Calculations on NbRhIr (Pnma) with DFT-r2SCAN yield a formation energy per atom of -0.6 eV atom⁻¹.
Calculations on TiBH (R$\bar{3}$m) with DFT-PBE yield a rigidity modulus of 148 GPa and a modulus of elasticity of 356 GPa.
Calculations on NaZn4Sb3 (R-3m) with DFT-r2SCAN yield a bulk modulus of 36 GPa.
With DFT-PBE, we obtain for Li$_{2}$CuAs (F$\bar{4}$3m) a calculated E$_{g}$^dir of 0.32 eV.